1. dissociation of adsorbed SiCl2N(CH3)2 into adsorbed N(CH3)2 and SiCl2 on the Si-terminated (112) surface of tetragonal WSi2: harmonic transition-state theory on rev-vdW-DF2 (remark: this method missed its lab check on barriers) log10 of the forward rate constant in s⁻¹ (200 °C) 10.1, log10 of the forward rate constant in s⁻¹ (300 °C) 10.6, log10 of the forward rate constant in s⁻¹ (400 °C) 11.0, log10 of the backward rate constant in s⁻¹ (300 °C, per site at unit coverages) 10.0
2. otherwise H-covered 4H-SiC(000-1), reaction H2(g) + Cl* → H* + HCl(g) (exchange with a surface group; the two bonds swap partners) at a surface C atom, a neighbouring C bears H, 0.98 nm² cell: rev-vdW-DF2//r2SCAN+rVV10 (remark: not checked against measurements) activation barrier (from the adsorbed state) 2.54 eV, transition-state energy (relative to the separated reactants) 2.48 eV, reverse barrier (from the adsorbed products) 3.20 eV
3. wurtzite Al0.67Sc0.33N co-doped with Ca (2.08% of cation sites) and Si (2.08% of cation sites), stress-free, one quasi-random Al30Sc16SiCaN48 cell: DFT-PBEsol (remark: the same calculation in r2SCAN+rVV10 missed its lab check) optical permittivity perpendicular to c 5.43, optical permittivity along c 5.73
4. single Ru adatom on Cu(111) with Mo in a quarter of its top layer: RPBE (remark: the same calculation in r2SCAN+rVV10 missed its lab check on metal adatoms; the adatom is metastable, as it's lower once it enters or rearranges the surface; the added element's arrangement is assumed) adsorption energy from the free atom (negative if bound) -4.671 eV
5. gaseous B(NH2)2(NMe2): PBE0-D3(BJ) B-N distance (centre to ligand) 1.428 Å, intrinsic atomic orbital charge on the central B 0.42 e, Bader charge on the central B 2.27 e
6. clean Mo(110) surface, Cl atom (bonded to 3 Mo of the surface; one of 2 alike) of the adsorbed product of the step TiCl3* → TiCl2* + Cl* (earlier: TiCl4 dissociates at its bond to Cl), coverage 0.89 per nm²: r2SCAN on r2SCAN+rVV10 geometries (remark: the product may have lower forms) Bader charge of Cl (ground state) -0.65 e, Bader charge of Cl (with the core hole, counting its charge) -0.12 e, adsorbate's gain of Bader electrons with the core hole (which overstates the charge transfer) 0.52
7. •Si≡(Ge,O,Si) dangling bond near the interface of the HfO2/SiO2/Si0.75Ge0.25(001) stack with the Si0.75Ge0.25 strained to Si, 0.6 Å into the Si0.75Ge0.25 from interface 1, the upper (001) face of Si0.75Ge0.25 against SiO2, total charge 0, reaction: Si-H → H in one of that atom's back bonds: DFT-r2SCAN (remark: one path at one site in one model; the end is hardly a minimum; only H's modes are counted, with one too many at the saddle; the same calculation in HSE06 missed its lab check) zero-point correction to the forward barrier (with hydrogen) -0.044 eV, zero-point correction to the forward barrier (with deuterium) -0.031 eV, zero-point correction to the reverse barrier (with hydrogen) -0.014 eV, zero-point correction to the reverse barrier (with deuterium) -0.010 eV, zero-point correction to the reaction energy (with hydrogen) -0.030 eV, zero-point correction to the reaction energy (with deuterium) -0.021 eV
8. thermal atomic layer deposition of Ir on Ir(111) from IrH(CO)4 and N2H4, with IrH(CO)4 dosed first, doses: 10 Pa for 2 s then 100 Pa for 10 s, with 5 s purges: a mean-field microkinetic model on r2SCAN+rVV10//rev-vdW-DF2 (worse than guessing on published processes) (remark: this model missed its lab check; the model has no sink for the precursor's carbon, so any that stays limits growth; self-limited growth) net Ir growth per cycle (100 °C) 2.8 atoms/nm²
9. decomposition of adsorbed CH2CHC to adsorbed CH2 and adsorbed CHC on Co/Si-terminated CoSi(100): harmonic transition-state theory on r2SCAN+rVV10//rev-vdW-DF2 (remark: the same calculation in rev-vdW-DF2 missed its lab check on barriers; the slab's lower magnetic state isn't used) log10 of the forward rate constant in s⁻¹ (200 °C) -1.9, log10 of the forward rate constant in s⁻¹ (300 °C) 0.7, log10 of the forward rate constant in s⁻¹ (400 °C) 2.5, log10 of the backward rate constant in s⁻¹ (300 °C, per site at unit coverages) 7.0
10. Ta (Im-3m), suspended (110)-oriented film, 1.17 nm in thickness,, 5 atomic layers, with 6.5 Cl atoms/nm² adsorbed in an ordered layer on the top face, 300 K, current along [1-1-1]: PBEsol + non-self-consistent spin-orbit coupling on rescaled r2SCAN geometries (remark: not checked against measurements) ballistic conductance per width 16.7 G₀/nm, ballistic conductance per cross-sectional area 1.11 ×10¹⁵ S/m², ratio to the bulk's ballistic conductance per area 0.614, ratio to the bulk's conductivity (at the same constant relaxation time) 0.390, ratio to the clean film's ballistic conductance (along the same crystal direction) 0.839
11. Pca2_1 HfO2:Mo with 12.5% Mo and 6.25% charge-compensating vacancies, both on the cation sublattice, stress-free, one quasi-random Hf26Mo4O64 cell, uniform polarization reversal with the polar and spacer layers swapping roles: DFT (LDA) (remark: not checked against measurements) switching barrier 80.5 meV per formula unit, energy of the reversed state relative to the start, with the dopants left in place 5.3 meV per formula unit, spontaneous polarization (half the charge switched along c) 52.4 μC/cm²
12. gaseous WCl5(thf), thf: tetrahydrofuran: PBE0-D3(BJ) shortest W-Cl distance (centre to ligand) 2.258 Å, longest W-Cl distance (centre to ligand) 2.311 Å, W-O distance (centre to ligand) 2.141 Å, intrinsic atomic orbital charge on the central W 1.31 e, Bader charge on the central W 2.43 e
13. cubic diamond (C), substitutional oxygen dopant (O_{C}), charge -2: HSE06 (partly with r2SCAN force constants) + T-matrix (remark: not checked against measurements; from a small supercell, whose images affect the defect strongly) resonant phonon-scattering frequency 8.2 THz
14. Rh (Fm-3m), suspended (100)-oriented film, 0.38 nm in thickness,, 2 atomic layers, 300 K, current along [001]: PBEsol on rescaled r2SCAN geometries (remark: not checked against measurements; functionals differ widely on its moments) ballistic conductance per width (Fermi level shifted by -0.2 eV) 13.1 G₀/nm, ballistic conductance per width (Fermi level shifted by -0.1 eV) 13.5 G₀/nm, ballistic conductance per width (Fermi level shifted by +0.1 eV) 11.7 G₀/nm, ballistic conductance per width (Fermi level shifted by +0.2 eV) 9.83 G₀/nm
15. a single O adatom on bare α-Al2O3(0001): transition-state theory on r2SCAN+rVV10 (remark: this method missed its lab check on barriers) rate per path of hopping in the easiest direction (25 °C) 3.9e-12 s⁻¹, rate per path of hopping in the easiest direction (100 °C) 3.2e-07 s⁻¹, rate per path of hopping in the easiest direction (250 °C) 0.13 s⁻¹, rate per path of hopping in the easiest direction (400 °C) 170 s⁻¹
16. wurtzite GaN with In on 4.17% of the cation sites, stress-free, one quasi-random Ga46In2N48 cell: DFT-HSE06 (remark: the same calculation in r2SCAN+rVV10 missed its lab check) optical permittivity perpendicular to c 5.14, optical permittivity along c 5.29
17. monoclinic ZrO2 (P2_1/c), diffusion of interstitial tin, path: the lowest for long-range travel along one line, charge 0: DFT-r2SCAN (remark: a rival form or path lies close; not checked against measurements) lowest principal value of the saddle's elastic dipole less the ground state's orientation average (positive if it expands the crystal) 3.7 eV, middle principal value of the saddle's elastic dipole less the ground state's orientation average (positive if it expands the crystal) 11.5 eV, highest principal value of the saddle's elastic dipole less the ground state's orientation average (positive if it expands the crystal) 21.3 eV
18. Cl interstitial in 3:2:1 (In:Ga:Zn) amorphous In-Ga-Zn oxide, mean over sites, Fermi level at the conduction band minimum, against ½Cl2: DD-PBE0 (remark: a learned potential made the glass; not checked against measurements) formation energy (charge -1) -0.75 eV
19. isolated system of one neutral fluorine atom and one neutral tellurium atom, lowest electronic state found, head-on collision, by centre-of-mass energy: scalar-relativistic ωB97M-V (remark: not checked against measurements) distance of closest approach (at 1 eV) 1.494 Å, distance of closest approach (at 3 eV) 1.441 Å, distance of closest approach (at 10 eV) 1.325 Å, distance of closest approach (at 30 eV) 1.164 Å, distance of closest approach (at 100 eV) 0.945 Å, distance of closest approach (at 300 eV) 0.710 Å
20. gas-phase dissociative electron attachment e⁻ + Mo(vinyl)F5 → Mo(vinyl)F4⁻ + F: PBE0-D3(BJ)//ωB97X-D3(BJ) (remark: not checked against measurements) thermochemical threshold energy at 0 K 0.28 eV
21. dehydrated a-SiO2 (strained, exposed Si sites, 1.4 free OH nm⁻²), surface O atom (bonded to H and Si, and to Hf of the adsorbate; 0.2 Å below the adsorbate-free surface's top heavy atom) beside intact adsorbed HfI4, coverage 0.69 per nm²: HSE06 ΔSCF on r2SCAN+rVV10 geometries (remark: its lab check passed, but had no case like this; one small patch, and a learned potential made the glass; the surface is metastable, as it has a lower form; at best metastable, as a reacted form is lower) core-level O 1s binding energy (from the vacuum level of the adsorbate-free surface, calibrated to one measured line) 539.36 eV, core-level O 1s binding-energy shift (relative to the substrate's own line) 1.20 eV
22. gaseous ZnH2, name: zinc dihydride: ωB97X-D3(BJ) Zn-H distance (center to ligand) 1.542 Å, H-Zn-H angle 180 degrees
23. zinc blende GeSi (F-43m), zirconium atom occupying a silicon lattice site (Zr_{Si}), ordered model, neutral, Zr relaxed off the site: DFT-PBEsol (remark: from a small supercell, whose images affect the defect strongly) distance from Zr to Ge (the 3 nearest Ge among the neighbors of Zr and of its starting site) 2.56 Å, stretching force constant between Zr and Ge (the 3 nearest Ge among the neighbors of Zr and of its starting site) 9.3 eV/Å², distance from Zr to Ge (the 4th nearest Ge among the neighbors of Zr and of its starting site) 2.93 Å, stretching force constant between Zr and Ge (the 4th nearest Ge among the neighbors of Zr and of its starting site) 2.1 eV/Å², distance from Zr to Si (the 3 nearest Si among the neighbors of Zr and of its starting site) 3.10 Å, stretching force constant between Zr and Si (the 3 nearest Si among the neighbors of Zr and of its starting site) 1.0 eV/Å²
24. adsorbed tantalum cluster of 5 atoms on clean distorted cubic TaN(100), lowest heaped or upright form: DFT-PBEsol (remark: a soft, vacancy-free slab, unlike the real crystal) shortest Ta-Ta distance within the cluster 2.70 Å, shortest distance to a surface N atom 2.05 Å, net Bader charge on the cluster 1.29 e, net Hirshfeld spin moment on the cluster 1.2 μB, adhesion energy against the free cluster frozen in this shape (positive if bound) 13.29 eV